compound  space group  theory  result
GaAuBa2N  P21/m  r2SCAN+rVV10  unscreened plasma frequency 2.66 eV; RMS Fermi velocity 4.32 ×10⁵ m/s; λ × ρ_0 33.7 ×10⁻¹⁶ Ω m²; minimum plasma frequency 1.27 eV; Drude plasma energy (maximum over directions) 3.77 eV; ρλ product along the best axis 20.6 ×10⁻¹⁶ Ω m²
Cr2RbF7  P2/m  r2SCAN+U  minimum chromium–fluorine bond distance d_min 1.83 angstrom; minimum rubidium–fluorine bond distance d_min 2.78 angstrom
GeMoTe6  C2/m  r2SCAN+rVV10  Ge-4s N(E_F) per eV per Ge atom 0.12; Ge-4p N(E_F) per eV per Ge atom 0.11; Mo-4d N(E_F) per eV per Mo atom 0.50; Te-5s N(E_F) per eV per Te atom 0.014; Te-5p N(E_F) per eV per Te atom 0.37
Ga4Cu2Mg3  C2/m  r2SCAN  unscreened free-electron (Drude) plasma energy 6.19 eV; minimum Drude plasma frequency over polarization directions 5.38 eV; lowest bulk plasmon energy 13.42 eV; negative of the ratio of the real to the imaginary part of the permittivity at 633 nm 0.14; percentage of solar radiation absorbed by an opaque slab 28 %; T_vis of a 10 nm film 15 %
Y4ZnC2Bi  P-6m2  r2SCAN  site-resolved magnetic moment (Zn) 0.20 μB
BeGdRbF6  P21/m  r2SCAN  site-resolved magnetic moment (Gd) 6.87 μB
Zn7Sr3Ba2  P-62m  r2SCAN  Ba-5d N(E_F) per eV per Ba atom 1.20; Sr-4d N(E_F) per eV per Sr atom 0.66; Zn-3d N(E_F) per eV per Zn atom 0.005
La2MnAlO6  P4/mmm  r2SCAN  Néel temperature T_N 267 K; magnetic transition temperature from mean-field theory (MFT) 582 K; Θ_CW 580 K
BaCaMnSe3  Cmcm  r2SCAN+rVV10  magnitude of C_Q(Ca) 0.372 MHz; highest NQR transition frequency for Ca 0.079 MHz; electric field gradient (EFG) V_zz at manganese nuclei -2.62 ×10²¹ V/m²; quadrupole asymmetry parameter for manganese 0.42; magnitude of C_Q(Mn) 20.9 MHz; highest NQR transition frequency for Mn 6.07 MHz
(H3O)(HF)F  P21/c  r2SCAN+rVV10  minimum oxygen–hydrogen bond distance d_min 1.00 angstrom; minimum hydrogen–fluorine bond distance d_min 1.01 angstrom
InFeAg2O4  P-3m1  r2SCAN+U  K/μ 3.97; longitudinal speed of sound 5.15 km s⁻¹; S-wave velocity V_S 2.24 km s⁻¹; v_m 2.53 km s⁻¹; θ_D 315 K; theoretical minimum κ_L 0.94 W/m·K
AlAuZr4N2  P-6m2  r2SCAN  DOS at E_F 0.41 per eV per atom
rhombohedral Bi2Se3  -  r2SCAN+rVV10 shifted to the HSE06 gap  refractive index at 589 nm (E ⊥ c) 5.83; index of refraction along c at a wavelength of 589 nm 4.80
La2Ni3PtSi4  P-4m2  r2SCAN  shear modulus G 62.2 GPa; Young's modulus of elasticity 161 GPa; Poisson ratio 0.30; ρ_calc 7.64 g/cc; bulk modulus of elasticity 133 GPa; Ranganathan–Ostoja-Starzewski anisotropy index 1.4
Rh6Mg5La  Cmmm  r2SCAN  reflectance at a wavelength of 450 nm 53 %; reflectance at a wavelength of 550 nm 57 %; reflectance at a wavelength of 633 nm 59 %; reflectance at a wavelength of 650 nm 59 %
IrTi6P2  P-62m  r2SCAN  bulk modulus of elasticity 156 GPa
RuCoLaSi2  I-4m2  r2SCAN  unscreened free-electron (Drude) plasma energy 3.88 eV; minimum Drude plasma frequency over polarization directions 3.07 eV; lowest bulk plasmon energy 15.61 eV; percentage of solar radiation absorbed by an opaque slab 49 %; T_vis of a 10 nm film 31 %; hyperbolic bandwidth 0.00 eV
Sr2Pd6CuSi  C2/m  r2SCAN  bulk resistivity times mean free path along the axis where the product is largest 24.6 ×10⁻¹⁶ Ω m²
KTl3Cr2O8  P-3m1  r2SCAN  n(Cr 3d) per atom summed over filled states 3.9; barycentre of the filled part of the Cr 3d band referenced to the valence band edge E_v -3.75 eV; n(O 2p) per atom summed over filled states 4.7; barycentre of the filled part of the O 2p band referenced to the valence band edge E_v -2.17 eV
InSrBa4  P4/mmm  r2SCAN  volume per atom 56 Å3/atom
Fe2Ba2As2N  C2/m  HSE06  calculated band gap E_g 1.3 eV
TlAgSeCl6  P312  r2SCAN+rVV10  n(Cl 3p) per atom summed over filled states 5.3; barycentre of the filled part of the Cl 3p band referenced to the valence band edge E_v -2.63 eV
Ag3Cl4F  Cc  r2SCAN+rVV10  density of states effective mass for electrons 8.5 m0; effective DOS N_c (T = 300 K) 6.2e+20 per cm³; gap to the next-higher conduction band in the same spin channel 0.00 eV; effective hole mass 2.1 m0; hole density-of-states effective mass 2.9 m0; effective DOS N_v (T = 300 K) 1.3e+20 per cm³
Tl2PtRh2Se6  C2/m  r2SCAN+rVV10  electric field gradient (EFG) V_zz at thallium nuclei -12.2 ×10²¹ V/m²; quadrupole asymmetry parameter for thallium 0.13; electric field gradient (EFG) V_zz at rhodium nuclei 3.53 ×10²¹ V/m²; quadrupole asymmetry parameter for rhodium 0.33